DFT-PBEsol gives the solute Ru on the (111) surface of cubic Cu (Fm-3m, #225) (unreconstructed, with the A step (close-packed, with a square microfacet), on the vicinal (557) surface with terraces 12.4 Å wide, one Ru per 7.6 Å of step, with Ru attached to the step as an adatom) (remark: converged only to about 0.04 eV) a work function change relative to the clean surface of -0.07 eV.
DFT-PBEsol predicts that the solute Ag on the (0001) surface of Ru (P63/mmc) (unreconstructed, with the B step (close-packed, with a triangular microfacet), on the vicinal (01-19) surface with terraces 10.5 Å wide on average, between A and B steps in turn, one Ag per 8.1 Å of step, with Ag attached to the step as an adatom) (remark: converged only to about 0.04 eV) has a work function change relative to the clean surface of -0.07 eV.